[SCAN] CsSe4TlY2 (P-6m2): energy of formation = -1.79 eV per atom
[PET-OMat-S (machine-learned potential)] AlCu2GaS4 (I-4): energy of formation = -0.70 eV per atom
[PET-OMAD-S (machine-learned potential)] BaCd2LaZn2 (P-3m1): energy of formation = -0.29 eV per atom
[DFT-PBEsol] BaGa3Zn (I4mm): energy of formation = -0.43 eV per atom
[optB86b-vdW] Ag2BC2 (I4/mmm): energy of formation = 1.17 eV per atom
[DFT-PBEsol] Hf3ZrGeSi (C2): energy of formation = -0.77 eV per atom
[r²SCAN+rVV10] CuNi4Zr (F-43m): energy of formation = -0.35 eV per atom
[DFT-PBEsol] B4NbV (Pmma), 2/2 SL: energy of formation = -0.76 eV per atom
[DFT-HSE06] Be3Se2Te4Zn3 (P1): energy of formation = -0.62 eV per atom
[DFT (LDA)] AlNaSnTe4 (I-4): energy of formation = -0.40 eV per atom
[mBEEF] pyrophanite (MnO3Ti) (remark: doubtful: it includes the strain energy of another functional's geometry): energy of formation = -2.84 eV per atom [experiment: formation enthalpy -1358.6 kJ/mol (pyrophanite, 298.15 K)]
[DFT (LDA)] As4Ga3In2Sb (R3m): energy of formation = -0.19 eV per atom